Formula	Symmetry	Functional	Remark	Enthalpy of mixing ΔH_mix from the I4/mcm end members Zr2Co and Zr2Ga [meV atom⁻¹]
Zr8GaCo3	P422	LDA	doubtful: it includes the strain energy of another functional's geometry	28.69